Computed values

crystal  space group  system  theory  remark  result
GeSiO4  P21  -  MACE-MPA-0+D3(BJ) (machine-learned potential)  -  V/N 15 A^3/atom
ZrTiBr2  -  sheet, two layers, parallel, Br over a hollow  PBE+D3(BJ)  -  a 3.339 Å; ⟨d_NN⟩ 2.686 Å; thickness between the outermost atoms 15.41 Å; spacing d between monolayer centers in the bilayer 9.348 Å
TaInSeS  Pmm2  3 + 3 superlattice  DFT (PBEsol)  -  calculated E_gap 0.0 eV
Bi2Te3  -  sheet, two layers, parallel, Te over a deeper Te  DFT-LDA  -  electron affinity 4.7 eV
V3Mn3Pb2  P-6m2  -  DFT (PBE)  doubtful: it includes the strain energy of another functional's geometry  formation energy 0.3 eV/atom
W2NbTaGe2Si6  Pm  1 + 1 superlattice  DFT (PBEsol)  -  formation energy -0.4 eV/atom
MoNbCSi  P3m1  -  DFT (PBEsol)  -  V/N 13 A^3/atom
PdAs2  C2/c  -  MACE-MPA-0 (machine-learned potential)  -  bulk modulus 81 GPa
GaAlCO  R3m  4 + 4 superlattice  DFT (PBEsol)  -  formation energy -0.8 eV/atom
Y4AlGaN6  P-3m1  1 + 1 superlattice  DFT (PBE)  -  V/N 13 A^3/atom
BiSbSe3  -  sheet, two layers, parallel, Se over Sb  PBE+D4  doubtful  electron affinity 4.9 eV
Sc2MgO4  I4/mmm  -  DFT (PBEsol)  -  V/N 11 A^3/atom
FeBr2  -  sheet  DFT-LDA  -  mean density of states in a window of roughly ±0.2 eV centred on E_F 1.003 states/eV per atom; spin polarisation in the vicinity of the Fermi level -100 %; max. atomic spin moment m_s 3.340 μB
ZrTiGe2  Pmn21  -  AM05  -  mean density of states in a window of roughly ±0.4 eV centred on E_F 0.406 states/eV per atom
Pb2CSn  P3m1  -  r2SCAN meta-GGA  -  density ρ 8.696 g/cc; ⟨d_NN⟩ 2.436 Å; a 3.613 Å; lattice parameter c 9.209 Å; mean C–neighbor distance (4 nearest neighbors) 2.246 Å
SnTaSrBaO6  P4mm  1 + 1 superlattice  DFT-LDA  -  mean density of states in a window of roughly ±0.4 eV centred on E_F 0.240 states/eV per atom